Computed values

With MACE-MPA-0 (machine-learned potential), we obtain for LaIrCoSi2 (#119) a cell volume per atom of 17.0 Å3/atom.

Calculations on NbCu3 (#225) with r²SCAN yield a cell volume per atom of 13.1 Å3/atom.